First-principles data

[SevenNet-0 (machine-learned potential)] hcp Fe (space group P63/mmc), substitutional Rh atom (Rh_Fe), 1 in every 36 substituted: substitution energy = -0.56 eV
[r²SCAN] C6 Cr23 (space group Fm-3m), Li substitutional on Cr (Li_Cr) (12-fold site), 1 in every 23 substituted: substitution energy = -0.42 eV
[r²SCAN] C14 Laves phase UNi2, Nb substitutional on U (Nb_U), 1 in every 12 substituted (remark: doubtful): substitution energy = 0.44 eV
[SevenNet-l3i5 (machine-learned potential)] Mo1 Ta3 Zn8 (space group P3m1), Ga substitutional on Zn (Ga_Zn) (site 1 of 4), 1 in every 24 substituted: substitution energy = -0.18 eV
[OFR2] Co1 Pb3 Zr5 (space group P63/mcm), Cu substitutional on Co (Cu_Co), 1 in every 4 substituted (remark: doubtful: it includes the strain energy of another functional's geometry): substitution energy = 0.14 eV
[GGA-PBEsol] Sc2GaAl2N5 (space group R3m), Ge substituting for Al (site 2 of 2), 1 in 8: substitution energy = 3.66 eV
[LAK] Ge2 S1 Sn1 Te2 (space group P3m1), Pb substitutional on Ge (Pb_Ge) (next to 3 S and 3 Te), 1 in every 8 substituted (remark: doubtful: it includes the strain energy of another functional's geometry): substitution energy = -1.05 eV
[HSE] Ca1 In3 Sc2 (space group P4/mmm), La substitutional on Ca (La_Ca), 1 in every 4 substituted: substitution energy = -0.42 eV
[GGA-PBEsol] Al3 Au2 Hf2 Rh1 Zr1 (space group Amm2), Ta substitutional on Zr (Ta_Zr), 1 in every 4 substituted: substitution energy = 1.37 eV
[r²SCAN] Ni9 Sb1 Zn2 (space group P4/mmm), Pb substitutional on Sb (Pb_Sb), 1 in every 4 substituted: substitution energy = 1.32 eV
[HSE] Co1 F3 Na1 (space group Cmcm), O substitutional on F (O_F) (site 1 of 2), 1 in every 18 substituted (remark: doubtful: the run may have ended in a false, metastable or unconverged electronic or spin state): substitution energy = 2.74 eV
[r2SCAN+D3(BJ)] Re1 S1 Te1 (space group I-4m2), Ce substitutional on Re (Ce_Re), 1 in every 8 substituted: substitution energy = -1.55 eV